DFT results

According to RPBE, Mo_6 on TiN(111) whose next N layer is fully replaced by NH (best structure from the search, no reaction with the substrate) (remark: the same calculation in r2SCAN+rVV10 missed its lab check; rests on an intact structure that is metastable against reacting with the surface; an idealized termination) has an energy released per atom when isolated adatoms aggregate into the cluster (positive if exothermic) of 0.98 eV, a ΔE for detaching one adatom to infinite separation on the surface of 1.29 eV, an energy per atom above the bulk-metal reference of 2.20 eV, an E_bind per atom, free-atom reference (positive = stable) of 3.45 eV, an energy required to break up into separate 4- and 2-atom clusters on the surface of 2.06 eV and an energy required to break up into separate 3- and 3-atom clusters on the surface of 2.48 eV. According to HSE06+D3(BJ)//r2SCAN+rVV10, Rh_2 adsorbed on pristine rutile TiO2(110) (best structure from the search, no reaction with the substrate) (remark: the same calculation in r2SCAN+rVV10 missed its lab check; depends on the slab's thickness) has an energy released per atom when isolated adatoms aggregate into the cluster (positive if exothermic) of 0.51 eV, a ΔE for detaching one adatom to infinite separation on the surface of 1.03 eV and an E_bind per atom, free-atom reference (positive = stable) of 2.86 eV. At the r2SCAN+rVV10 level, monolayer MoS2 with an adsorbed Pt_4 cluster (best structure from the search, no reaction with the substrate) (remark: this method missed its lab check) shows an energy released per atom when isolated adatoms aggregate into the cluster (positive if exothermic) of 0.92 eV, a ΔE for detaching one adatom to infinite separation on the surface of 2.02 eV, an energy per atom above the bulk-metal reference of 2.09 eV, an E_bind per atom, free-atom reference (positive = stable) of 4.02 eV and an energy required to break up into separate 2- and 2-atom clusters on the surface of 3.03 eV. At the RPBE level, Ni cluster with 3 atoms on Ta(110) (best structure from the search, no reaction with the substrate) (remark: the same calculation in r2SCAN+rVV10 missed its lab check) shows an energy released per atom when isolated adatoms aggregate into the cluster (positive if exothermic) of 0.03 eV, a ΔE for detaching one adatom to infinite separation on the surface of 0.08 eV, an energy per atom above the bulk-metal reference of -0.44 eV and an E_bind per atom, free-atom reference (positive = stable) of 4.57 eV. At the r2SCAN+rVV10 level, a 2-atom rhodium nucleus on the clean distorted cubic TaN(100) surface (best structure from the search, no reaction with the substrate) (remark: this method missed its lab check; the slab's magnetism may be an artefact; a soft, vacancy-free slab, unlike the real crystal) shows an energy released per atom when isolated adatoms aggregate into the cluster (positive if exothermic) of 0.15 eV, a ΔE for detaching one adatom to infinite separation on the surface of 0.31 eV, an energy per atom above the bulk-metal reference of 1.15 eV and an E_bind per atom, free-atom reference (positive = stable) of 4.63 eV. According to DFT-PBEsol, Pd_2 cluster on the bare WC(0001) surface with W as the outermost layer (best structure from the search, no reaction with the substrate) (remark: the same calculation in r2SCAN+rVV10 missed its lab check) has an energy released per atom when isolated adatoms aggregate into the cluster (positive if exothermic) of 0.04 eV, a ΔE for detaching one adatom to infinite separation on the surface of 0.09 eV, an energy per atom above the bulk-metal reference of -0.50 eV and an E_bind per atom, free-atom reference (positive = stable) of 4.95 eV. At the r2SCAN+rVV10 level, a 5-atom Co cluster on graphene (lowest form found, unreacted with the surface) (remark: this method missed its lab check) shows an energy released per atom when isolated adatoms aggregate into the cluster (positive if exothermic) of 1.61 eV, a ΔE for detaching one adatom to infinite separation on the surface of 2.34 eV, an E_bind per atom, free-atom reference (positive = stable) of 2.42 eV and an energy required to break up into separate 3- and 2-atom clusters on the surface of 2.45 eV. At the DFT-PBEsol level, a 3-atom Mo cluster on bare α-Al2O3(0001) (lowest form found, unreacted with the surface) (remark: the same calculation in r2SCAN+rVV10 missed its lab check; the flat form isn't level) shows an energy released per atom when isolated adatoms aggregate into the cluster (positive if exothermic) of 2.58 eV, a ΔE for detaching one adatom to infinite separation on the surface of 3.88 eV, an energy per atom above the bulk-metal reference of 2.94 eV and an E_bind per atom, free-atom reference (positive = stable) of 4.18 eV.